trigonal TaOsAgO<sub>6</sub> [P312, trigonal], biaxial ε<sub>∥</sub> = +2%, (0001) plane by DFT (LDA) => average DOS within approximately ±0.2 eV of the Fermi level 0.623 states/eV per atom, spin polarization P close to the Fermi level 2.87 %, largest local spin magnetic moment μ<sub>spin</sub> 0.341 μ_B